Computed values

DFT-PBE run on GaS, sheet finished: lowest optical phonon frequency at Γ (imaginary shown as negative) = 67.81 1/cm
GFN1-xTB (tight binding) run on Ge7Sn (P3m1, #156) finished: lowest optical phonon frequency at Γ (imaginary shown as negative) = 32.65 1/cm
PET-OMat-S (machine-learned potential) run on GeSi3Zr4 (P2/m, #10) finished: lowest optical phonon frequency at Γ (imaginary shown as negative) = -109.0 1/cm
PET-MAD-S 1.6 (machine-learned potential) run on AlAs3In4N2 (C2, #5) finished: lowest optical phonon frequency at Γ (imaginary shown as negative) = 74.89 1/cm
PET-OMat-S (machine-learned potential) run on Bi2FeO6Ru (C2/m, #12) finished: lowest optical phonon frequency at Γ (imaginary shown as negative) = -242.1 1/cm
PET-MAD-S 1.6 (machine-learned potential) run on BiNa6Sb (P-6m2, #187), +1% uniaxial strain along [0001] finished: lowest optical phonon frequency at Γ (imaginary shown as negative) = 37.31 1/cm
PET-MAD-S 1.6 (machine-learned potential) run on GaP, +4.5% shear strain between [110] and [001] finished: lowest optical phonon frequency at Γ (imaginary shown as negative) = 341.5 1/cm
SevenNet-0+D3(BJ) (machine-learned potential) run on InAlO3 (I4/mcm) finished: lowest optical phonon frequency at Γ (imaginary shown as negative) = -256.8 1/cm
SevenNet-0+D3(BJ) (machine-learned potential) run on WS2, sheet finished: lowest optical phonon frequency at Γ (imaginary shown as negative) = 214.4 1/cm
PET-OMat-S (machine-learned potential) run on RhRu3 (Pm-3m, #221) finished: lowest optical phonon frequency at Γ (imaginary shown as negative) = 115.3 1/cm
PBEsol+D3(BJ) run on InGaSe2 (R3m) finished: lowest optical phonon frequency at Γ (imaginary shown as negative) = 45.36 1/cm
MACE-MPA-0 (machine-learned potential) run on Mn2Si2Sm (I4/mmm, #139), -1% biaxial strain in the (001) plane finished: lowest optical phonon frequency at Γ (imaginary shown as negative) = 145.4 1/cm